First-principles data

ReLiO4 in P-42_1m was studied in r2SCAN, where its average electron effective mass equals 3.99 mₑ.
Zn2LiBO4 in Pmc2_1 was studied in r2SCAN, where its average electron effective mass equals 0.40 mₑ.
Within r2SCAN+rVV10, Tl3SeCl in Cmcm is found to have an average electron effective mass of 0.32 mₑ.
Al2HgAg2Se5 in C2 was studied in r2SCAN, where its average electron effective mass equals 0.16 mₑ.
ThPbI6 in P-31c was studied in r2SCAN+rVV10, where its average electron effective mass equals 0.96 mₑ.
BiI2Br in C2/m was studied in r2SCAN+D4, where its average electron effective mass equals 0.40 mₑ.
Within r2SCAN, SnSe in C2/m is found to have an average electron effective mass of 0.23 mₑ.
Within r2SCAN+rVV10, ScZnRbTe3 in Cmcm is found to have an average electron effective mass of 0.79 mₑ.
SnPbS2 in R3m was studied in r2SCAN+rVV10, where its average electron effective mass equals 0.16 mₑ.
Within r2SCAN+D4, β-HgCu2I4 is found to have an average electron effective mass of 0.29 mₑ.
InSiHS in Pmn2_1 was studied in r2SCAN+rVV10, where its average electron effective mass equals 0.38 mₑ.
Ba2TiPoO6 in Fm-3m was studied in r2SCAN, where its average electron effective mass equals 2.05 mₑ.
Within r2SCAN+D4, GeAsTe4I3 in P3m1 is found to have an average electron effective mass of 0.38 mₑ.
Within r2SCAN, TlSnSeCl in Pmmn is found to have an average electron effective mass of 0.21 mₑ.
MoLiSe2 in P-1 was studied in r2SCAN, where its average electron effective mass equals 0.82 mₑ.
Within r2SCAN+rVV10, Sc2YSe3I3 in Pmmn is found to have an average electron effective mass of 2.33 mₑ.
MgZn2As2 in P-3m1 was studied in r2SCAN+rVV10, where its average electron effective mass equals 0.19 mₑ.
PbCdI4 in C2/m was studied in r2SCAN+rVV10, where its average electron effective mass equals 0.46 mₑ.
GaSn2I5 in I4/mcm was studied in r2SCAN+rVV10, where its average electron effective mass equals 0.33 mₑ.
Sr3Mg2Cu2P4 in P-3m1 was studied in PBE, where its average electron effective mass equals 0.69 mₑ.
TiZrPb2O6 in R3 was studied in r2SCAN, where its average electron effective mass equals 1.56 mₑ.
SrO2 in I4/mmm was studied in r2SCAN, where its average electron effective mass equals 0.60 mₑ.
NaMn2SbS in P4mm was studied in r2SCAN, where its average electron effective mass equals 1.08 mₑ.
Within r2SCAN, ScI3 in R-3 is found to have an average electron effective mass of 2.17 mₑ.